Calculated properties

Within r2SCAN on HSE06 geometries, a nitrogen-on-oxygen substitution complexed with a fluorine-on-oxygen substitution (NO–FO) in B1 magnesium monoxide (charge +1, spin 1/2, about C2 symmetry, nucleus: Mg with 4 O at 2.02 to 2.10 Å, 1 N at 2.10 Å and 1 F at 2.25 Å, 2.1 Å from the atom with the most spin, mean of 2 alike) (remark: the sign means little, as η is near 1) is found to have a magnesium-25 quadrupole coupling constant eQV_zz/h of 8.70 MHz.